Q: What does r2SCAN-D4//ωB97X-D3(BJ) give for gaseous SiHFBr2 (name: dibromofluorosilane)?
A: The adiabatic ionization energy is 10.40 eV.